First-principles data

When monolayer arsenene supported on V(110) is calculated with r²SCAN+rVV10 (remark: the sheet didn't stay whole), the unrelaxed interfacial cleavage energy is 2.07 J/m^2, the sheet-to-surface distance is 2.22 Å, the contact work function is 4.92 eV and the ΔE_vac on adding the sheet is -0.417 eV.
When monolayer MoSe2 supported on Cr(100) is calculated with r²SCAN+rVV10, the unrelaxed interfacial cleavage energy is 1.91 J/m^2, the sheet-to-surface distance is 2.35 Å, the contact work function is 4.16 eV and the ΔE_vac on adding the sheet is 0.265 eV.
We ran r²SCAN+rVV10 on monolayer ZrSe3 supported on Cr(110) (remark: the sheet didn't stay whole) and found that its unrelaxed interfacial cleavage energy is 4.37 J/m^2, its sheet-to-surface distance is 2.01 Å, its contact work function is 4.94 eV and its ΔE_vac on adding the sheet is 0.525 eV.
We ran r²SCAN+rVV10 on monolayer α-In2Se3 (tetrahedral In down) supported on Co(0001) (remark: the sheet didn't stay whole) and found that its unrelaxed interfacial cleavage energy is 2.12 J/m^2, its sheet-to-surface distance is 2.09 Å, its contact work function is 5.13 eV and its ΔE_vac on adding the sheet is 0.133 eV.
When monolayer SnS2 supported on Rh(100) is calculated with r²SCAN+rVV10 (remark: the sheet didn't stay whole), the unrelaxed interfacial cleavage energy is 7.26 J/m^2, the sheet-to-surface distance is 1.44 Å, the contact work function is 5.22 eV and the ΔE_vac on adding the sheet is 0.465 eV.
When monolayer WSSe (Se side down) supported on Al(111) is calculated with r²SCAN+rVV10, the unrelaxed interfacial cleavage energy is 0.366 J/m^2, the sheet-to-surface distance is 3.46 Å, the contact work function is 4.18 eV and the ΔE_vac on adding the sheet is 0.714 eV.
We ran r²SCAN+rVV10 on monolayer MoSe2 supported on TaN(110) and found that its unrelaxed interfacial cleavage energy is 1.43 J/m^2, its sheet-to-surface distance is 2.57 Å, its contact work function is 4.38 eV and its ΔE_vac on adding the sheet is -0.00760 eV.
We ran r²SCAN+rVV10 on monolayer Sb2Te3 supported on Ni(111) and found that its unrelaxed interfacial cleavage energy is 1.56 J/m^2, its sheet-to-surface distance is 2.14 Å, its contact work function is 4.97 eV and its ΔE_vac on adding the sheet is -0.543 eV.